Formula; Space group; Theory; Remark; Result
trigonal potassium lead chloride K2PbCl6; P-31m; HSE06; -; theoretical minimum direct band gap 2.79 eV
monoclinic TaOI3; C2/m; r2SCAN+rVV10; without LO-TO splitting; highest optical phonon frequency at Γ 402 cm-1